Simulation summary

crystal; space group; method; surface energy [J m⁻²]
Ta6C3N (10-17); R3, #146; DFT-r2SCAN; 3.10
BaLaCuTe3 (130); Cmcm, #63; r2SCAN+rVV10; 0.48